r²SCAN0 run on monoclinic Ge8 S1 Se3 Te4 in #6, neutral Te-on-Se antisite defect (site 2 of 3), 32-atom supercell finished: computed largest energy gap near the Fermi level = 1.278 eV, computed highest occupied to lowest unoccupied eigenvalue gap = 1.278 eV
TM run on CuAu-ordered copper indium disulfide in #115, O atom occupying a S lattice site, site fraction 1/16 finished: computed highest occupied to lowest unoccupied eigenvalue gap = 0.027 eV